L12 VCo3, substitutional W on the vanadium site, substitution level 1/8; r²SCAN+SOC; D(E) averaged from about 0.4 eV below to about 0.4 eV above EF: 0.786 states/eV per atom
ordered Bi3Te1.5S2.5 (space group Cm); rev-vdW-DF2; cell volume per atom: 29.4 Å^3/atom
Ca3Pd4Bi2 (space group C2/m), neutral Pd vacancy (10-fold site), pure-element reservoirs, 36-atom supercell; hybrid DFT (HSE06) (remark: doubtful: it includes the strain energy of another functional's geometry); formation enthalpy: 0.75 eV
ScPd2AgGa2 (space group P-3m1), (11-20) slab, 8.8 Å thick; r²SCAN+D3(BJ); WF: 4.41 eV
KVCl6 (space group F-43m), substitutional Mo on the vanadium site, substitution level 1/4; DFT (LDA); M_tot per cell: 0.919 Bohr magnetons; maximum local spin moment: 0.335 Bohr magnetons
TaNbCrRu (space group P4mm), (110) slab, 6.6 Å thick; hybrid DFT (HSE06) (remark: doubtful: it includes the strain energy of another functional's geometry); surface energy per unit area: 2.58 J m⁻²
Sc3ZnN (space group Cmcm); DFT (r2SCAN); D(E) averaged from about 0.2 eV below to about 0.2 eV above EF: 0.868 states/eV per atom
Sc5AsSe5 (space group C2/m), (100) slab, 17.1 Å thick; DFT (r2SCAN); surface energy per unit area: 1.31 J m⁻²
Zr3IrRhNiAl3 (space group P3), neutral Al-on-Zr antisite defect, calculated in a cell of 27 atoms; DFT (PBEsol); D(E) averaged from about 0.4 eV below to about 0.4 eV above EF: 0.547 states/eV per atom
parkerite-type Rh3Bi2Se2; DFT (PBEsol); D(E) averaged from about 0.4 eV below to about 0.4 eV above EF: 0.503 states/eV per atom; VRH shear modulus G: 29.66 GPa; Hill-averaged Young's modulus: 78.58 GPa; Hill-averaged Poisson ratio: 0.325
palmierite-type Ba3V2O8, substitutional Er on the vanadium site, substitution level 1/8; DFT (PBEsol); ΔE_sub: 4.64 eV
MgAl2O4 spinel, substitutional Zn on the Mg site, substitution level 1/8; hybrid DFT (HSE06); ΔE_sub: 2.38 eV
BaTl2Cr2O8 (space group R-3m); MGGAC; theoretical largest Eg near the Fermi energy: 2.360 eV; theoretical gap between the highest occupied and lowest unoccupied levels: 2.360 eV
Sc3Rh4Zn (space group R-3m), (10-10) surface, 6.4 Å film; r²SCAN+SOC; WF: 3.80 eV
Sr2Ca2MgCdP4 (space group Cm); OFR2; cell volume per atom: 24.3 Å^3/atom
CoPt2Ni (space group R-3m); r²SCAN+rVV10; magnetic moment: 0.84 μ_B/atom